Computed values

compound  symmetry  method  remark  DFT-RPBE energy of side-by-side CH4 dissociation products [eV]
PdAl2(111)  Fm-3m, #225  RPBE  on (111), nearest to Al and Pd  0.49
SrZr3N4(100)  I4/mmm, #139  RPBE  on (100), C next to Zr, H to N  0.58